DFT results

beta-Si3N4, substitutional platinum impurity at the silicon site (Pt_Si), charge -3, spin 1/2, about C1 symmetry, nucleus: N with 3 Si at 1.72 to 1.77 Å, 4.77 Å from the atom with the most spin | DD-PBE0 on HSE06 geometries | isotropic part of the nitrogen-14 hyperfine tensor: 4.86 MHz | ¹⁴N anisotropic hyperfine constant b (A∥ = a + 2b): 0.64 MHz | C_Q(¹⁴N): -2.37 MHz | Voronoi spin population of the atom: 0.013 electrons